{"compound": "Si₂H₆/Si(100) adsorption system, bare p(2×2) substrate with buckled dimers", "system": "undissociated, 0.85 molecules/nm²", "method": "rev-vdW-DF2//r²SCAN+rVV10", "remark": "the same calculation in r2SCAN+rVV10 missed its lab check; at best metastable, as a reacted form is lower in r2SCAN+rVV10", "adsorption energy, negative when adsorption is favourable [eV]": -0.60}